PBEsol gives Ge2SiN4 (R3m, #160) a static dielectric constant of 15.0. PBEsol predicts that the (11-20) surface plane of lanthanum yttrium oxide (LaYO3) (P3m1, #156) (7.6 Å slab) has an electron affinity of 1.30 eV. PBEsol predicts that a (111) thin film of Pt (t ≈ 14 Å, outermost Pt atoms replaced with Cu) has a work function of 4.85 eV. PET-OMat-S (machine-learned potential) predicts that Cd substituting for Sb in Ba2SrPt3Sb3 (R32) (1 in 12) has a substitution energy of 1.10 eV. PBE gives the (11-20) surface plane of mercury zinc sulfide (HgZnS2) (P3m1, #156) (3.9 Å slab) a computed smallest direct gap of 2.376 eV. PBE+D3(BJ) gives a 2D sheet of tungsten molybdenum sulfide (WMo2S6) (Cm, #8) (2-layer) a mean distance to the nearest neighbour of 2.402 Å, a height between the outermost atoms of 9.174 Å and a mean spacing of the layers of 6.037 Å. r2SCAN gives the (100) surface plane of iron boride (FeB2) (Pnma, #62) (4.8 Å slab) (remark: doubtful: the gap is so narrow that the bands may be crossed or inverted) a computed band gap of 0.12 eV. MACE-MPA-0 (machine-learned potential) gives a neutral vacancy on the Al sublattice (V_Al) in intermetallic AgAl (P-6m2, #187) ((0001) biaxial strain ε = +0.8%, 36-atom cell, Ag-rich limit) a formation energy of 0.31 eV. PBE predicts that L10 CoPt(110) (5.6 Å slab) has a density of states within about 0.2 eV of the Fermi level of 1.549 states/eV per atom, a spin polarisation near the Fermi level of -67.91 % and a largest spin moment on one atom of 2.041 μB. r2SCAN predicts that the (111) surface of L12 Ni3Fe (Pm-3m) (8.1 Å film) has a density of states within about 0.2 eV of the Fermi level of 0.577 states/eV per atom and a largest spin moment on one atom of 3.161 μB. r2SCAN predicts that a neutral C interstitial defect (C_i) in Al (Fm-3m, #225) (supercell of 36 atoms) has a density of states within about 0.4 eV of the Fermi level of 0.381 states/eV per atom. PBEsol gives potassium sodium hydride (K3NaH4) (Pm-3m, #221) (remark: doubtful: the cell and its end members may not have kept one structure) an energy of mixing from NaH and KH in the Fm-3m structure of 33.58 meV/atom. PBE gives the (101) surface plane of strontium copper phosphide (Sr2Cu6P5) (I4/mmm, #139) (8.1 Å slab) a surface energy of 0.75 J/m². r2SCAN gives a neutral vacancy on the Sc sublattice (V_Sc) (5-fold site) in scandium yttrium oxide (Sc4Y2O9) (R3, #146) (supercell of 60 atoms) a net spin moment of the cell of 1 μB and a largest spin moment on one atom of 0.491 μB. r2SCAN predicts that the (010) surface of orthorhombic CaCl2 (Pnnm) (13.0 Å film) has an electron affinity of 2.22 eV. GLLB-SC gives P substituting for N (P_N) in w-BN (P63mc, #186) (1 out of 18) a computed widest gap near the Fermi level of 6.370 eV and a computed gap between filled and empty levels of 6.370 eV. Experiment gives undoped BN (phase not stated) a band gap of 6.0 eV (indirect).